Formula & Space group & Theory & Optical dielectric constant (real part, 633 nm) & ε″(633 nm) \\
\hline
ZrRuSn & P-62m & DFT (r2SCAN) & 21 & 23 \\
Ba1 Ge2 Ru2 & I4/mmm, No. 139 & DFT (r2SCAN) & 6.6 & 12 \\
Al1 Au4 Ga3 La2 & P-4m2, No. 115 & DFT (r2SCAN) & -2.6 & 18 \\
Ni5 P4 & P63mc, No. 186 & DFT (r2SCAN) & 1.9 & 22 \\
Al1 Co1 Mn2 & P4mm, No. 99 & DFT (r2SCAN) & 6.8 & 18 \\
Ag1 Mg6 Sn1 & P4/mmm, No. 123 & DFT (r2SCAN) & -22 & 19 \\
Pd2SnGe & Pmn21 & DFT (r2SCAN) & -1.1 & 26 \\
MgIr2Sn & Fm-3m & DFT (r2SCAN) & 3.3 & 16 \\
Al4 Pd4 Sr3 & Immm, No. 71 & DFT (r2SCAN) & -6.7 & 13 \\
Ag1 Au1 Ca1 Zn2 & Imm2, No. 44 & DFT (r2SCAN) & -19 & 10 \\
Sr4RhAg2 & C2/m & DFT (r2SCAN) & -6.2 & 10 \\
Au2 Ho1 Si2 & I4/mmm, No. 139 & DFT (r2SCAN) & 4.6 & 16 \\
Ca2MgAu2 & P4/mbm & DFT (r2SCAN) & -15 & 11 \\
In3 Mg8 Pd2 & Cmmm, No. 65 & DFT (r2SCAN) & -17 & 19 \\
Al1 Ge1 Zr4 & P4/mcc, No. 124 & DFT (r2SCAN) & 2.9 & 18 \\
Au3 Pd2 Y3 & P-62m, No. 189 & DFT (r2SCAN) & -4.6 & 11 \\
Ir1 La3 Pd1 & C2/m, No. 12 & DFT (r2SCAN) & -1.1 & 13 \\
Sr3YPt8 & R3m & DFT (r2SCAN) & -3.7 & 21 \\
B1 Ti1 W1 & Fmmm, No. 69 & DFT (r2SCAN) & 8.2 & 24 \\
Ag1 In2 Ti1 & P4/mmm, No. 123 & DFT (r2SCAN) & 9.7 & 24 \\
VMnRuGa & P4mm & DFT (r2SCAN) & 15 & 31 \\
Al3 Ir2 Ni1 Sc2 Zr1 & Amm2, No. 38 & DFT (r2SCAN) & 2.3 & 21 \\
Cu1 Rh2 V1 & Pmmn, No. 59 & DFT (r2SCAN) & 4.0 & 46 \\
Al4 Au1 Rh3 & P4/mmm, No. 123 & DFT (r2SCAN) & -7.0 & 13 \\
Ge3 Mg4 Si1 Sr2 & P-4m2, No. 115 & DFT (r2SCAN) & 12 & 8.1 \\
Au1 Pd5 Y6 & Immm, No. 71 & DFT (r2SCAN) & -6.1 & 9.2 \\
N1 Ni2 Si2 Sr1 & I4/mmm, No. 139 & DFT (r2SCAN) & -0.80 & 6.3 \\
CaIrZnIn & C2/m & DFT (r2SCAN) & -5.4 & 19 \\
Ag1 Au6 & P4/mmm, No. 123 & DFT (r2SCAN) & -13 & 7.7 \\
LaYMgAg & F-43m & DFT (r2SCAN) & -3.3 & 9.9 \\
Au1 Ba1 Ca1 Si3 & Fmmm, No. 69 & DFT (r2SCAN) & 13 & 16 \\
HfZn12 & I4/mmm & DFT (r2SCAN) & 6.5 & 31 \\